crystal; space group; case; method; remark; E_vac − E_F [eV]
Hf4MnRh3; No. 123; (1 1 0) facet, 4.5 Å thick film; PBEsol; -; 3.9
Zr2CrN3; No. 71; (0 1 0) facet, 9.0 Å thick film; HSE06; -; 2.2
MoIr; -; (110) slab, parent-cubic {100} orientation, thickness of about 10 Å, with replacement of the outermost iridium by rhodium; vdW-DF3-opt2; -; 4.7
Ca2ScPd3; No. 123; (1 1 0) facet, 9.5 Å thick film; PBEsol; -; 3.2
Au2AgZn; No. 123; (1 1 0) facet, 8.5 Å thick film; r²SCAN+D3(BJ); -; 4.6
NbSiSb; No. 129; (1 0 1) facet, 13.3 Å thick film; vdW-DF-C09; -; 4.7
PtCu; No. 26; (1 1 0) facet, 11.4 Å thick film; r²SCAN+SOC; -; 5.0
ordered In0.5Ga0.5O; No. 166; (11-20) facet, 7.5 Å thick film; LDA; doubtful; 4.6